[LAK on r²SCAN geometries] low-density a-InGaZnO4 (ρ = 5.53 g/cm³), O atom (neighbours In at 2.12 Å (which has 4 O), In at 2.13 Å (5 O), In at 2.16 Å (5 O), Zn at 2.29 Å (4 O); 2.56 Å from the defect) at interstitial H (charge -1; as H on metal; nearest metals Zn at 1.6 Å, In at 2.0 Å, Zn at 3.2 Å, Zn at 3.3 Å and In at 3.7 Å) (remark: such values missed their lab check; a learned potential made the glass; usually not the lowest form at this charge): ¹⁷O quadrupole coupling C_Q (eQV_zz/h) = 3.67 MHz, EFG asymmetry parameter η = 0.61